First-principles data

a substitutional Pd impurity at a lattice site 3.0 Å beneath the (100) surface of Mo was studied in rev-vdW-DF2 (remark: this method missed its lab check on pure metals), where its Pd_Mo defect formation energy with chemical potentials from solid Pd and solid Mo equals 0.92 eV and its ΔE$_{seg}$ (this site minus the equivalent site at 4.6 Å depth) equals 0.14 eV.

Within r2SCAN+rVV10 on rescaled rev-vdW-DF2 geometries, Ge in place of one Si atom 5.4 Å below the Sc-terminated ScSi(010) surface (axes c < a < b) (remark: the same calculation in rev-vdW-DF2 missed its lab check on pure metals; run without spin, though it may be magnetic) is found to have a Ge_Si defect formation energy with chemical potentials from solid Ge and solid Si of -0.03 eV.

Within rev-vdW-DF2, Ni in place of one Ti atom 2.2 Å below the TiN(100) surface (remark: this method missed its lab check on pure metals) is found to have an energy change on replacing one Ti with Ni (solid Ti and ferromagnetic solid Ni reservoirs) of 4.12 eV and a ΔE$_{seg}$ (this site minus the equivalent site at 4.2 Å depth) of -0.41 eV.

Ti in place of one Co atom in the top plane of the Co/Si-terminated CoSi2(110) surface was studied in RPBE on rescaled rev-vdW-DF2 geometries (remark: the same calculation in rev-vdW-DF2 missed its lab check on pure metals), where its formation energy of substitutional Ti on the Co site, referenced to solid Ti and ferromagnetic solid Co equals 0.32 eV.

Mo in place of one Ti atom 3.8 Å below the Si/Ti-terminated Ti5Si3(0001) surface was studied in rev-vdW-DF2 (remark: this method missed its lab check on pure metals), where its Mo_Ti defect formation energy with chemical potentials from solid Mo and solid Ti equals 0.24 eV.

Within r2SCAN+rVV10 on rescaled rev-vdW-DF2 geometries, Si/Ti-terminated TiSi(210) with one Ti atom 5.1 Å below the surface replaced by I (lattice constants b < c < a) (remark: the same calculation in rev-vdW-DF2 missed its lab check on pure metals) is found to have a substitution energy of I for Ti (I referenced to gas-phase HI minus ½ H$_{2}$, Ti to solid Ti) of 6.90 eV.

Within r2SCAN+rVV10 on rescaled rev-vdW-DF2 geometries, substitutional Zr at a top-layer Si site of Ni/Si-terminated NiSi(010) (indices refer to a cell with b < a < c) (remark: the same calculation in rev-vdW-DF2 missed its lab check on pure metals) is found to have a Zr_Si defect formation energy with chemical potentials from solid Zr and solid Si of -0.49 eV and a ΔE$_{seg}$ (this site minus the equivalent site at 5.0 Å depth) of -1.48 eV.

Mg_Mo defect 2.4 Å beneath the Si-terminated hexagonal MoSi$_{2}$(10$\bar{1}$1) surface was studied in BEEF-vdW on rescaled rev-vdW-DF2 geometries (remark: the same calculation in rev-vdW-DF2 missed its lab check on pure metals; metastable, as a structure with a displaced host atom lies lower), where its Mg_Mo defect formation energy with chemical potentials from solid Mg and solid Mo equals 2.51 eV and its ΔE$_{seg}$ (this site minus the equivalent site at 4.6 Å depth) equals -0.23 eV.

a substitutional Ga impurity at a lattice site 4.5 Å beneath the (0001) surface of Ti was studied in rev-vdW-DF2 (remark: this method missed its lab check on pure metals; magnetic, but relaxed without spin), where its substitution energy of Ga for Ti (Ga referenced to gas-phase GaH$_{3}$ minus 3/2 H$_{2}$, Ti to solid Ti) equals -2.72 eV.

Within r2SCAN+rVV10 on rescaled rev-vdW-DF2 geometries, Ag in place of one Si atom in the top plane of the Si-terminated C49-TiSi2(021) surface (axes a < c < b) (remark: the same calculation in rev-vdW-DF2 missed its lab check on pure metals; the real surface would probably be partly covered by its own adatoms) is found to have an Ag_Si defect formation energy with chemical potentials from solid Ag and solid Si of 0.58 eV and a ΔE$_{seg}$ (this site minus the equivalent site at 5.4 Å depth) of -1.16 eV.

Pd in place of one Ta atom 0.6 Å below the N-terminated ε-TaN(10-11) surface was studied in r2SCAN+rVV10 on rescaled rev-vdW-DF2 geometries (remark: the same calculation in rev-vdW-DF2 missed its lab check on pure metals), where its Pd_Ta defect formation energy with chemical potentials from solid Pd and solid Ta equals 1.70 eV.

Within RPBE on rescaled rev-vdW-DF2 geometries, the δ-Ni$_{2}$Si(100) slab in which one Si atom 0.6 Å below the Ni-terminated surface is replaced by Sc (indices refer to a cell with b < a < c) (remark: the same calculation in rev-vdW-DF2 missed its lab check on pure metals; the clean slab may be magnetic) is found to have a Sc_Si defect formation energy with chemical potentials from solid Sc and solid Si of 0.74 eV.